Computed values

1. titanium diboride in P6/mmm, #191, vacancy-mediated migration of Si, replacing titanium, with a titanium-site vacancy as its partner: PBEsol on r²SCAN geometries (remark: the same calculation in r2SCAN missed its lab check; may not be converged with the cell's size; an upper bound) activation energy of diffusion at a fixed vacancy concentration 4.43 eV
2. nickel monosilicide in Pnma, #62, vacancy-mediated migration of Li, at a Si lattice site with a paired Si vacancy, cell axes ordered b < a < c: PBEsol on r²SCAN geometries (remark: the same calculation in r2SCAN missed its lab check) activation energy of diffusion at a fixed vacancy concentration 1.26 eV
3. molybdenum monocarbide in P-6m2, #187, vacancy-mediated migration of Cu, replacing carbon, with a carbon-site vacancy as its partner: RPBE on r²SCAN geometries (remark: the same calculation in r2SCAN missed its lab check) activation energy of diffusion at a fixed vacancy concentration 1.43 eV
4. TaSi2 in P6222, Cu migration by the vacancy mechanism, on Si's site, paired with a vacancy of Si: optB86b-vdW on r²SCAN geometries (remark: the same calculation in r2SCAN missed its lab check) activation energy of diffusion at a fixed vacancy concentration 1.10 eV
5. nickel monoaluminide in Pm-3m, #221, vacancy-mediated migration of Mg, replacing nickel, with a nickel-site vacancy as its partner: optB86b-vdW on r²SCAN geometries (remark: the same calculation in r2SCAN missed its lab check; an upper bound) activation energy of diffusion at a fixed vacancy concentration 2.44 eV
6. tungsten monocarbide in P-6m2, #187, vacancy-mediated migration of Ni, replacing carbon, with a carbon-site vacancy as its partner: PBEsol on r²SCAN geometries (remark: the same calculation in r2SCAN missed its lab check) activation energy of diffusion at a fixed vacancy concentration 2.09 eV
7. pentatitanium trisilicide in P6_3/mcm, #193, vacancy-mediated migration of Ag, replacing titanium, with a titanium-site vacancy as its partner: PBEsol on r²SCAN geometries (remark: the same calculation in r2SCAN missed its lab check) activation energy of diffusion at a fixed vacancy concentration 2.53 eV
8. cobalt disilicide in Fm-3m, #225, vacancy-mediated migration of Li, replacing silicon, with a silicon-site vacancy as its partner: r2SCAN meta-GGA (remark: this method missed its lab check; an upper bound; a lower path may be missing) activation energy of diffusion at a fixed vacancy concentration 1.53 eV
9. TaC in Fm-3m, Ge migration by the vacancy mechanism, on C's site, paired with a vacancy of C: optB86b-vdW on r²SCAN geometries (remark: the same calculation in r2SCAN missed its lab check) activation energy of diffusion at a fixed vacancy concentration 3.62 eV
10. tantalum(III) nitride in P-6m2, #187, vacancy-mediated migration of Cu, replacing tantalum, with a tantalum-site vacancy as its partner: optB86b-vdW on r²SCAN geometries (remark: the same calculation in r2SCAN missed its lab check) activation energy of diffusion at a fixed vacancy concentration 2.46 eV
11. zirconium(III) nitride in Fm-3m, #225, vacancy-mediated migration of Ru, replacing nitrogen, with a nitrogen-site vacancy as its partner: optB86b-vdW on r²SCAN geometries (remark: the same calculation in r2SCAN missed its lab check) activation energy of diffusion at a fixed vacancy concentration 3.09 eV
12. WSi2 in I4/mmm, Li migration by the vacancy mechanism, on Si's site, paired with a vacancy of Si: r2SCAN meta-GGA (remark: this method missed its lab check; may not be converged with the cell's size) activation energy of diffusion at a fixed vacancy concentration 1.01 eV